* bare GaN(10-10), surface Ga atom (bonded to 3 N, and to F of the adsorbate; 0.2 Å above the adsorbate-free surface's top heavy atom; one of 3 alike) beside reacted NF3 (split into N2 (with N from the slab, on Ga) and 3 × F (on Ga)), coverage 1.01 per nm²: PBEsol ΔSCF on r²SCAN+rVV10 geometries (remark: its lab check passed, but had no case like this; other products may be lower) Ga 2p3/2 relative binding energy (substrate line set to zero) 0.77 eV
* hydroxylated β-Ga2O3(010), with 5.8 terminal OH and 5.8 bridging OH per nm², surface Ga atom (bonded to 4 O, and to O of the adsorbate; 1.9 Å below the adsorbate-free surface's top heavy atom) beside the adsorbed product of the step OH* + MeOH → OMe* + H2O, coverage 0.73 per nm²: r²SCAN ΔSCF on r²SCAN+rVV10 geometries (remark: its lab check passed, but had no case like this; the product may have lower forms) Ga 2p3/2 relative binding energy (substrate line set to zero) 0.07 eV, initial-state contribution to the Ga 2p3/2 core-level shift relative to the substrate peak -0.05 eV, final-state (screening) contribution to the Ga 2p3/2 binding energy shift from the substrate line 0.12 eV
* clean GaAs(110) surface, surface Ga atom (bonded to 3 As, and to Cl of the adsorbate; 0.5 Å below the adsorbate-free surface's top heavy atom) beside intact adsorbed ZrCl4, adsorbate coverage of 0.74 per nm²: PBEsol ΔSCF on r²SCAN+rVV10 geometries (remark: its lab check passed, but had no case like this) Ga 2p3/2 relative binding energy (substrate line set to zero) 0.19 eV